Computed values

formula  symmetry  theory  magnetic moment [Bohr magnetons per atom]
Au6SeS2  P42/nnm  r²SCAN+D4  0.0
Nb4Co4Si7  I4/mmm  r2SCAN meta-GGA  0.0
AgBC4N4  P-43m  r2SCAN meta-GGA  0.0
GdRu4Ge4Sb2  I-42m  r2SCAN meta-GGA  0.0